DFT results

Q: What does r2SCANh give for NaCu15ZnBe7Si8Te32 in P1, #1?
A: The V/N is 25.6 Å³ per atom.

Q: What does DFT-r2SCAN give for a (100)-oriented surface of SrCdB2O5 in P21/c, #14?
A: The surface energy per unit area is 0.52 J m-2.